Computed values

MgRu4Si3 (space group P4/mmm) was studied in r2SCAN, where its resistivity–mean free path product along the worst axis equals 10.5 ×10⁻¹⁶ Ω m².